Calculated properties

[ωB97X-D3(BJ)] MoO2I2 + SiCl3 → MoO2I + SiCl3I TS (abstraction, gas phase), reaction path with 2S+1 = 2: breaking Mo–I bond length = 2.58 Å, Mayer bond order (MBO) of the Mo–I bond being broken = 1.05, distance between the Si and I atoms of the bond being made = 3.03 Å, MBO of the forming Si–I bond = 0.32
[ωB97X-D3(BJ)] the gas-phase protolysis MoOCl4 + HI → MoOCl3I + HCl: Mo-I bond length in the first product (bond formed by the reaction) = 2.63 Å, Mo-I Mayer BO (bond formed, product 1) = 1.18, q_Mo (Hirshfeld, product 1) = 0.76 e, new H–Cl bond length in the second product = 1.28 Å, second-product Mayer bond order for the newly created H–Cl bond = 0.99
[ωB97X-D3(BJ)] gaseous MoI4⁺, doublet, cation of: molybdenum tetraiodide: central atom–ligand distance d(Mo–I) = 2.472 Å, θ_min(I–Mo–I) = 108 degrees, maximum I-Mo-I angle = 110 degrees
[ωB97X-D3(BJ)] transition state for formation of MoO2(SiH3)I and HI from MoO2I2 and SiH4 by homogeneous vapor-phase silylation, on the S = 0 spin surface: breaking Mo–I bond length = 3.05 Å, Mayer bond order (MBO) of the Mo–I bond being broken = 0.47, breaking H–Si bond length = 2.10 Å, Mayer bond order (MBO) of the H–Si bond being broken = 0.11, distance between the Mo and Si atoms of the bond being made = 2.62 Å, MBO of the forming Mo–Si bond = 0.80
[ωB97X-D3(BJ)] product complex (PC) for the ligand exchange MoO2I2(g) + AlH(CH3)2(g) → MoH(O)2I(g) + Al(CH3)2I(g), in the singlet electronic state: Mo-I internuclear distance for the bond broken in going from reactants to products = 2.72 Å, Mayer bond index of the Mo-I bond that the reaction cleaves = 0.93, Al-H internuclear distance for the bond broken in going from reactants to products = 3.95 Å, Mayer bond index of the Al-H bond that the reaction cleaves = 0.00, r(Mo–H) for the bond made in the reaction = 1.68 Å, MBO of the Mo–H bond that forms in the reaction = 0.90
[PBE0-D3(BJ)] gaseous MoOI2: Mo-I bond length (central atom to ligand) = 2.612 Å, Mo-O bond length (central atom to ligand) = 1.639 Å, central-atom Mo partial charge, IAO scheme = 1.07 e, Bader charge of the central Mo atom = 1.63 e
[ωB97X-D3(BJ)] intermediate of the gas-phase abstraction MoO2I2 + H → MoO2I + HI, doublet, with both the old and the new bonds: Mo-I internuclear distance for the bond broken in going from reactants to products = 2.74 Å, Mayer bond index of the Mo-I bond that the reaction cleaves = 0.59, r(H–I) for the bond made in the reaction = 1.62 Å, MBO of the H–I bond that forms in the reaction = 0.93
[ωB97X-D3(BJ)] an intermediate of the gas-phase ligand exchange MoO2I2 + AlH3 → MoH(O)2I + AlH2I, singlet, with both the old and the new bonds: Mo-I internuclear distance for the bond broken in going from reactants to products = 2.80 Å, Mayer bond index of the Mo-I bond that the reaction cleaves = 0.71, Al-H internuclear distance for the bond broken in going from reactants to products = 1.71 Å, Mayer bond index of the Al-H bond that the reaction cleaves = 0.39, r(Mo–H) for the bond made in the reaction = 1.81 Å, MBO of the Mo–H bond that forms in the reaction = 0.50